DFT results

According to PET-OMAD-S (machine-learned potential), ordered Sc0.25In0.5Al0.25N (space group R-3m) has an arithmetic mean of the Voigt and Reuss shear moduli of 108.5 GPa, an aggregate Young's modulus Y (VRH) of 275.5 GPa, a stiffness matrix element C11 of 355.6 GPa, a stiffness matrix element C12 of 137.6 GPa, a stiffness matrix element C13 of 101.4 GPa and a stiffness matrix element C33 of 404.1 GPa.
According to r²SCAN, InIrZrMg (space group F-43m) (ε_[110] = +3%, uniaxial) has a calculated band gap of 0.80 eV.
At the DD-RSH-CAM+SOC level, ordered Cs0.25Rb0.75I2 (space group Cm) shows a calculated Eg^dir of 1.982 eV.
According to GGA-PBEsol, Ni2YGe (space group P63/mmc) has a bulk modulus K of 104 GPa.